Simulation summary

indium tantalum sulfide InTa<sub>5</sub>S<sub>8</sub> in C2/m; r²SCAN; calculated band gap including spin-orbit coupling: 0.00 eV